{"formula": "Mg-Sc-Ag compound Mg2Sc3Ag3", "sg": "P-1, no. 2", "case": "neutral Mg-on-Ag antisite defect (8-fold site), 32-atom supercell", "xc": "r²SCAN", "N(E) within ~0.4 eV of E_F [states/eV per atom]": 0.756}
{"formula": "tungsten indium oxide (WInO4)", "sg": "P2_1/c, no. 14", "xc": "r2SCAN+rVV10", "N(E) within ~0.4 eV of E_F [states/eV per atom]": 0.395}
{"formula": "ZrMoS2Te2", "sg": "P3m1, no. 156", "case": "substitutional In impurity at the Mo site, site fraction 1/4", "xc": "LDA", "N(E) within ~0.4 eV of E_F [states/eV per atom]": 0.614}
{"formula": "TaWSSe3", "sg": "P-3m1", "case": "Sb substituting for Se (site 2 of 3), 1 in 18", "xc": "HSE06+D3(BJ)", "N(E) within ~0.4 eV of E_F [states/eV per atom]": 0.268}
{"formula": "Ti-Au-Sn compound TiAu2Sn", "sg": "P4/mmm, no. 123", "case": "neutral Ti-on-Au antisite defect, 32-atom supercell", "xc": "rev-vdW-DF2", "N(E) within ~0.4 eV of E_F [states/eV per atom]": 0.760}
{"formula": "Sc-Zn-Al compound Sc2ZnAl", "sg": "P4/mmm, no. 123", "xc": "SCAN", "N(E) within ~0.4 eV of E_F [states/eV per atom]": 0.567}
{"formula": "Mn-Sn compound MnSn2", "sg": "I4/mcm, no. 140", "case": "substitutional Y impurity at the Sn site, site fraction 1/16", "xc": "GGA-PBEsol", "N(E) within ~0.4 eV of E_F [states/eV per atom]": 0.663, "spin polarization near the Fermi level [%]": -29.76, "total magnetization of the cell [μB]": 16.3, "maximum spin magnetic moment on a single atom [μB]": 2.481}
{"formula": "Zr-Au-Ag compound Zr6AuAg", "sg": "I4/mmm, no. 139", "case": "neutral vacant Zr site (next to 12 Zr), 32-atom supercell", "xc": "r2SCAN+SOC", "N(E) within ~0.4 eV of E_F [states/eV per atom]": 0.933}